{"compound": "NaFeSe₂", "space_group": "I4̄m2", "method": "DFT-PBEsol", "remark": "not the ground state", "enthalpy of formation [eV per atom]": -0.41}
{"compound": "Cu₂InGaO₄", "space_group": "Pnnm", "method": "TM", "remark": "doubtful: it includes the strain energy of another functional's geometry", "enthalpy of formation [eV per atom]": -1.24}
{"compound": "Nb₂AlC", "space_group": "R3̄m", "method": "RPA@r2SCAN", "enthalpy of formation [eV per atom]": -0.49}
{"compound": "ScWB₂", "space_group": "Amm2", "method": "DFT (LDA)", "enthalpy of formation [eV per atom]": -0.61}
{"compound": "MgPtPdSi", "space_group": "Pmmm", "method": "optB88-vdW", "remark": "doubtful: it includes the strain energy of another functional's geometry", "enthalpy of formation [eV per atom]": -0.50}
{"compound": "KRbNaInF6", "space_group": "F-43m", "method": "DFT-PBEsol", "enthalpy of formation [eV per atom]": -2.75}
{"compound": "Mn₂FeB₂", "space_group": "Cmmm", "method": "DFT-PBEsol", "enthalpy of formation [eV per atom]": -0.39}
{"compound": "ZrTiB₄", "space_group": "Immm", "method": "DFT (LDA)", "enthalpy of formation [eV per atom]": -1.07}